DFT results

DFT (r2SCAN) gives In₂GaAlNP₃ [Cm] a mean In NN distance of 2.386 angstrom.